At the RPBE level, Bi_5 on Ru(0001) with 1 ML of H in fcc hollows (prior to any reaction with the substrate) (remark: the same calculation in r2SCAN+rVV10 missed its lab check; a larger cell may hold a lower, longer shape) shows an energy of the heaped or upright form relative to the flat-lying form of 0.28 eV.